Computed values

LiZr2Sn3TaO13 (No. 4), H_i by r2SCAN, against HSE06's band edges → depth of the donor charge transition level from the CBM 0.75 eV, energy separation between the deepest defect level and the nearest band edge 0.75 eV, E_f(H_i⁺) at the VBM referenced to H2(g) -2.83 eV
wolframite-type scandium tantalate, Cu_i by r2SCAN, against HSE06's band edges → depth of the donor charge transition level from the CBM 0.73 eV, acceptor level above the VBM 5.18 eV, energy separation between the deepest defect level and the nearest band edge 2.73 eV
Mg2SnTe2I2 (No. 166), H_i by r2SCAN+rVV10, against HSE06's band edges → depth of the donor charge transition level from the CBM 0.73 eV, acceptor level above the VBM 0.32 eV, energy separation between the deepest defect level and the nearest band edge 0.32 eV, formation energy of H_i⁺ at the VBM 1.65 eV
Cu2Ge3Te2I4 (P-3m1), interstitial H by r2SCAN+rVV10, against HSE06's band edges → depth of the donor charge transition level from the CBM 0.71 eV, acceptor level above the VBM 0.39 eV, energy separation between the deepest defect level and the nearest band edge 0.39 eV, formation energy of H_i⁺ at the VBM 1.18 eV
ordered SnTe0.25Se0.75 (No. 198), H_i by r2SCAN+rVV10, against HSE06's band edges → depth of the donor charge transition level from the CBM 0.52 eV, acceptor level above the VBM 0.84 eV, energy separation between the deepest defect level and the nearest band edge 0.52 eV, formation energy of H_i⁺ at the VBM 0.76 eV
CaGeO3 (calcium metagermanate) (No. 88), N_O by r2SCAN, against HSE06's band edges → depth of the donor charge transition level from the CBM 2.98 eV, deepest-level depth for N 2.09 eV, acceptor level above the VBM 2.48 eV
silver copper tantalum sulfide AgCu2TaS4 (No. 111), H_i by r2SCAN, against HSE06's band edges → depth of the donor charge transition level from the CBM 1.27 eV, acceptor level above the VBM 1.50 eV, energy separation between the deepest defect level and the nearest band edge 1.27 eV, formation energy of H_i⁺ at the VBM 0.84 eV
MgCdS2 (Pna21), P on S's site by r2SCAN+rVV10, against HSE06's band edges → depth of the donor charge transition level from the CBM 2.47 eV
zinc indium titanium nitride ZnIn2TiN4 (No. 31), Mg_In by r2SCAN, against HSE06's band edges → depth of the donor charge transition level from the CBM 2.33 eV, acceptor transition level of the dopant relative to the valence-band maximum 0.37 eV, energy separation between the deepest defect level and the nearest band edge 0.37 eV
Cu2SiSe3 (No. 9), H_i by r2SCAN+rVV10, against HSE06's band edges → depth of the donor charge transition level from the CBM 1.20 eV, acceptor level above the VBM 0.37 eV, energy separation between the deepest defect level and the nearest band edge 0.37 eV
ordered Ga0.25Al0.75N (No. 186), Cu_i by r2SCAN, against HSE06's band edges → depth of the donor charge transition level from the CBM 0.86 eV, energy separation between the deepest defect level and the nearest band edge 0.86 eV
wurtz-stannite copper zinc silicon sulfide, H_i by r2SCAN, against HSE06's band edges → depth of the donor charge transition level from the CBM 1.53 eV, energy separation between the deepest defect level and the nearest band edge 1.14 eV, acceptor level above the VBM 1.14 eV, formation energy of H_i⁺ at the VBM 1.00 eV